{"compound": "Mg2Zn5O7", "space_group": "R3m", "system": "aluminum dopant on a magnesium site (site 2 of 2), site fraction 1/6", "method": "PET-OMAD-S (machine-learned potential)", "substitutional energy [eV]": -0.39}
{"compound": "ordered Ga0.8Al0.2P0.4As0.6", "space_group": "Cm", "system": "antimony dopant on an arsenic site (site 2 of 3), site fraction 1/9", "method": "AM05", "remark": "doubtful: it includes the strain energy of another functional's geometry", "substitutional energy [eV]": 0.70}